- rock-salt ScS, (110)-oriented surface, 14.6 Å slab: PBE work function 3.1 eV
- ordered PtGe0.5Si0.5 (space group Pmc21), (010)-oriented surface, 6.1 Å slab: AM05 density of states within about 0.2 eV of the Fermi energy 0.557 states/eV per atom